| Formula | Space group | Case | Theory | Remark | Isotropic ²⁷Al hyperfine coupling a [MHz] | Axial ²⁷Al hyperfine coupling b (A∥ = a + 2b) [MHz] |
|---|---|---|---|---|---|---|
| α-Al2O3 | - | C_{Al}-V_{O}, charge 0, spin 1/2, about C1 symmetry, nucleus: Al with 6 O at 1.82 to 2.01 Å, 2.9 Å from the atom with the most spin | HSE | this charge is never the stable one; the isotropic part lacks core polarization | 15.0 | 1.65 |
| wurtzite AlN | P63mc | C on N's site next to interstitial H, charge -1, spin 1/2, about Cs symmetry, nucleus: Al with 3 N at 1.90 to 1.91 Å and 1 C at 1.91 Å, 2.31 Å from the atom with the most spin, mean of 2 alike | PBEsol on HSE06 geometries | this charge is never the stable one; the isotropic part lacks core polarization | 22.2 | 2.42 |